Simulation summary

| Formula | Case | Method | Remark | Result |
|---|---|---|---|---|
| transition state of the gas-phase protolysis Pt(CH3)2(cod) + HI → Pt(CH3)(cod)I + CH4 | singlet path; cod: 1,5-cyclooctadiene | ωB97X-D3(BJ) | - | H-C distance (forming bond) 1.48 Å; Mayer bond order of the incipient H···C bond 0.32 |
| hydroxylated (101) face of α-cristobalite (SiO$_{2}$) bearing 4.9 Q³ silanols per nm² | etch step (*O)2ZrF2 + HCl(g) → (*O)ZrClF2···*OH (HCl adding across the Zr-O back bond; once the site has reacted with 1 HF; Zr in place of the reacting Si atom; the site also has a dative bond to *OH), 1.63 nm² cell | r2SCAN+rVV10 | - | change in the slab's outward dipole per simulation cell from the unreacted surface to the products before desorption -0.17 e Å |
| pyrrole adsorbed on Si(100)-(2×1), with one H on each dimer atom | coverage 0.85 per nm², intact | r2SCAN+rVV10 | - | E$_{def}$,surf 0.01 eV; deformation energy of the adsorbate 0.00 eV; E$_{int}$ between the deformed adsorbate and surface -0.30 eV; nonlocal dispersion contribution to the adsorption energy -0.18 eV |
| SiH$_{3}$Cl on a distorted clean cubic TaN(100) surface | coverage 0.65 per nm², reacted: split into SiH2 (on N and Ta), H (on Ta) and Cl (on Ta), 1 Si-H and 1 Si-Cl bonds opened | RPBE | the same calculation in r2SCAN+rVV10 missed its lab check; the thin slab distorts; the surface is metastable, as it has a lower form; other products may be lower | reaction energy for chemisorption from the gas, with reaction at the surface (negative = exothermic) -1.36 eV |